{"compound": "GaAl4AsSb4", "space_group": "No. 1", "system": "(0 1 0) surface, film thickness 4.3 Å", "method": "HSE06@PBE", "E_vac − E_CBM [eV]": 3.5}
{"compound": "Ga4AlAs2PSb2", "space_group": "No. 8", "method": "revPBE+D3(BJ)", "remark": "doubtful: it includes the strain energy of another functional's geometry", "mixing enthalpy with respect to Cm Ga4AlAs3Sb2 and Cm Ga4AlP3Sb2 [meV atom⁻¹]": 4.253}